Simulation summary

DFT-HSE06 gives the Mn<sub>Nb</sub> defect in Nb (1 in 54) (remark: doubtful) an energy of substitution of 1.60 eV.

GAM predicts that the Ag<sub>i</sub> (q = 0) defect in Ag<sub>5</sub>F<sub>3</sub>Br<sub>2</sub> (space group No. 12) (30-atom cell, from the pure elements) (remark: doubtful: it includes the strain energy of another functional's geometry) has a formation enthalpy of 2.06 eV.